CsCd4Sb3 [Cmcm, no. 63]; r2SCAN+rVV10; shear modulus 16 GPa; Young's modulus E 42 GPa
TiPdGe [P21/m, no. 11]; DFT-r2SCAN; shear modulus 74.8 GPa; Young's modulus E 195 GPa
ScMgTl [P63/mmc, no. 194]; DFT-r2SCAN; shear modulus 41 GPa; Young's modulus E 101 GPa
YAu2Si2 [I4/mmm, no. 139]; DFT-r2SCAN; shear modulus 48.8 GPa; Young's modulus E 130 GPa
sodium lutetium sulfide [P-3m1, no. 164]; DFT-r2SCAN; shear modulus 32 GPa; Young's modulus E 79 GPa
GdCuPb [P63/mmc, no. 194]; DFT-r2SCAN; shear modulus 44 GPa; Young's modulus E 109 GPa
BaLa2O4 [Fd-3m]; DFT-r2SCAN; shear modulus 28 GPa; Young's modulus E 76 GPa
WNi2Ir [Pmmn]; DFT-r2SCAN; shear modulus 103 GPa; Young's modulus E 276 GPa
Mg2Cu3Si [P63/mmc]; DFT-r2SCAN; shear modulus 73 GPa; Young's modulus E 178 GPa
NiMnAl2O6 [R3, no. 146]; r2SCAN+U; shear modulus 138 GPa; Young's modulus E 346 GPa
CsAg2GaF6 [R3, no. 146]; r2SCAN+rVV10; shear modulus 13 GPa; Young's modulus E 36 GPa
KCu2NbSe4 [Ama2, no. 40]; r2SCAN+rVV10; shear modulus 12 GPa; Young's modulus E 32 GPa
CaZnSn [P-6m2]; DFT-r2SCAN; shear modulus 31.7 GPa; Young's modulus E 77.4 GPa
YGaWO6 [P312]; DFT-r2SCAN; shear modulus 70 GPa; Young's modulus E 185 GPa
M2-phase vanadium dioxide; r2SCAN+U; shear modulus 100.7 GPa; Young's modulus E 262 GPa
rubidium hexaiodotellurate [Fm-3m, no. 225]; r2SCAN+rVV10; shear modulus 7.1 GPa; Young's modulus E 18.3 GPa